Formula & System & Theory & Remark & ¹⁷O C_Q [MHz] \\
\hline
amorphous InGaZnO4 & O atom (bonded to 2 In and 1 Zn; 3.03 Å from the defect) at an O vacancy holding one H (charge +1; as H on metal; the missing O was bonded to 1 In, 1 Ga and 1 Zn; nearest metals In at 1.9 Å, Ga at 2.3 Å, Zn at 2.4 Å, In at 2.8 Å and In at 3.4 Å) & HSE06 on r2SCAN geometries & such values missed their lab check; a learned potential made the glass & 5.42 \\